First-principles data

Crystal  Symmetry  Theory  Mean Bader charge (Sr) [e]  Mean Bader charge (Zn) [e]  Mean Bader charge (Mn) [e]  Mean Bader charge (Se) [e]
SrZnMnSe3  Cmcm  r2SCAN  1.54  0.76  1.20  -1.17